Simulation summary

- CoAc2N2 (I4/mmm), (110) face: PBEsol workfunction 2.27 eV
- K3Au3Bi2 (R-3m): HSE06 computed Eg (direct) 1.23 eV, computed band gap with SOC 0.77 eV
- As2Se3 (C2/m): r²SCAN+rVV10 bulk modulus K 28 GPa [experiment: As2Se3 (amorphous): bulk modulus 14.37 GPa (298 K, adiabatic)]
- FeB2 (P2_1/m), double counting: fixed, bands: pbesol, kelvin: 600: PBEsol+DMFT at 600 K with a fixed double counting, paramagnetic gap in the paramagnetic DMFT spectral function 0.0 eV, m*/m_DFT from DMFT 1.78, linear specific-heat coefficient γ (DMFT, per f.u.) 8.2 mJ/(mol K²), DMFT long-time local moment along one axis in the paramagnetic state, maximum over sites 0.58 μB, maximum instantaneous local moment along a single axis (DMFT) 1.81 μB